Simulation summary

Q: What does vdW-DF3-opt2 give for the Mg-Ga compound MgGa (No. 166)?
A: The calculated band gap is 0.00 eV.